orthorhombic La<sub>4</sub>GaSiN (space group Cmcm) / r2SCAN / La 5d electron count per atom (filled states): 1.8 / occupied La 5d band center relative to the Fermi level: -1.98 eV / La 4f electron count per atom (filled states): 0.2 / occupied La 4f band center relative to the Fermi level: -1.78 eV / Ga 4s electron count per atom (filled states): 1.3 / occupied Ga 4s band center relative to the Fermi level: -5.69 eV
orthorhombic CeGd<sub>2</sub>TaO<sub>7</sub> (space group Cmcm) / r²SCAN+U / Ce 5d electron count per atom (filled states): 1.1 / Ce 5d-band center vs. VBM (occupied states): -4.84 eV / Ce 4f electron count per atom (filled states): 1.2 / Ce 4f-band center vs. VBM (occupied states): -0.38 eV / Gd 5d electron count per atom (filled states): 1.1 / Gd 5d-band center vs. VBM (occupied states): -5.03 eV
tetragonal KNaHgTe<sub>2</sub> (space group I-4m2) / r²SCAN+rVV10 / Te 5p electron count per atom (filled states): 5.0 / Te 5p-band center vs. VBM (occupied states): -1.62 eV
inverse spinel NiAl<sub>2</sub>O<sub>4</sub> (space group Imma) / r²SCAN+U / Ni 3d electron count per atom (filled states): 8.1 / Ni 3d-band center vs. VBM (occupied states): -3.09 eV / Al 3p electron count per atom (filled states): 0.7 / Al 3p-band center vs. VBM (occupied states): -4.58 eV / O 2p electron count per atom (filled states): 5.2 / O 2p-band center vs. VBM (occupied states): -3.59 eV
monoclinic C<sub>10</sub>H<sub>22</sub>Cl<sub>4</sub>N<sub>2</sub>Pt (space group P2<sub>1</sub>/c) / r²SCAN+rVV10 / N 2p electron count per atom (filled states): 3.6 / N 2p-band center vs. VBM (occupied states): -8.21 eV / H 1s electron count per atom (filled states): 0.7 / H 1s-band center vs. VBM (occupied states): -5.92 eV / Pt 5d electron count per atom (filled states): 8.6 / Pt 5d-band center vs. VBM (occupied states): -1.56 eV
rhombohedral Tl<sub>2</sub>PbMo<sub>2</sub>O<sub>8</sub> (space group R-3m) / r2SCAN / Pb 6p electron count per atom (filled states): 0.7 / Pb 6p-band center vs. VBM (occupied states): -3.28 eV / Mo 4d electron count per atom (filled states): 3.5 / Mo 4d-band center vs. VBM (occupied states): -3.92 eV / O 2p electron count per atom (filled states): 4.7 / O 2p-band center vs. VBM (occupied states): -2.27 eV
monoclinic Ba<sub>2</sub>PdBi<sub>2</sub> (space group C2/m) / r²SCAN+rVV10 / Bi 6p electron count per atom (filled states): 4.2 / occupied Bi 6p band center relative to the Fermi level: -2.30 eV
Hf2TiZn3 (space group P4/mmm) / r2SCAN / Hf 5d electron count per atom (filled states): 3.6 / occupied Hf 5d band center relative to the Fermi level: -1.95 eV / Ti 3d electron count per atom (filled states): 3.2 / occupied Ti 3d band center relative to the Fermi level: -1.41 eV / Zn 3d electron count per atom (filled states): 9.9 / occupied Zn 3d band center relative to the Fermi level: -7.39 eV
KCeP2S6 (space group P21/c) / r2SCAN / K 3p electron count per atom (filled states): 6.0 / K 3p-band center vs. VBM (occupied states): -13.47 eV / Ce 5d electron count per atom (filled states): 1.6 / Ce 4f electron count per atom (filled states): 1.2 / Ce 4f-band center vs. VBM (occupied states): -0.17 eV / P 3p electron count per atom (filled states): 2.9
orthorhombic RbGaH<sub>2</sub> (space group Pnma) / r2SCAN / H 1s electron count per atom (filled states): 1.2 / H 1s-band center vs. VBM (occupied states): -4.15 eV
monoclinic RbSrTiBr<sub>6</sub> (space group Cc) / r²SCAN+U+rVV10 / Rb 4p electron count per atom (filled states): 6.0 / Rb 4p-band center vs. VBM (occupied states): -10.06 eV / Ti 3d electron count per atom (filled states): 2.4 / Ti 3d-band center vs. VBM (occupied states): -2.12 eV / Br 4p electron count per atom (filled states): 5.6 / Br 4p-band center vs. VBM (occupied states): -2.41 eV
monoclinic Ta<sub>3</sub>VRu (space group C2/m) / r2SCAN / Ta 5d electron count per atom (filled states): 4.0 / occupied Ta 5d band center relative to the Fermi level: -2.30 eV / V 3d electron count per atom (filled states): 3.9 / occupied V 3d band center relative to the Fermi level: -1.51 eV / Ru 4d electron count per atom (filled states): 7.3 / occupied Ru 4d band center relative to the Fermi level: -3.17 eV